Computed values

B2 CoFe by mBEEF (remark: doubtful: it includes the strain energy of another functional's geometry) -> total energy with respect to the C2/m structure -447.4 meV/atom
CFN in I4mm by TASK -> electron effective mass 0.93 m₀